Within PBE, K3Mo2Cl9 (P63/mmc) (+1.2% biaxial strain in the (0001) plane) is found to have a highest spin magnetic moment among all atomic sites of 1.612 Bohr magnetons, a strain energy per atom of 0.324 meV atom⁻¹ and a direction-averaged in-plane stress σip (positive for tension) of 0.300 GPa.